Simulation summary

Cl-covered monoclinic HfO2(-111) with 2.3 terminal (on-top) and 6.9 bridging Cl per nm², one impact of a neutral 50 eV Ar atom, incident along the normal, aimed at a point 0.1 Å from the highest Hf atom, on a line that passes 0.10 Å from Hf at the top and 1.27 Å from O 1.5 Å below the top, slab at 0 K; r²SCAN molecular dynamics (remark: not checked against measurements; one trajectory, not a mean); number of target bonds broken and not re-formed: 0.00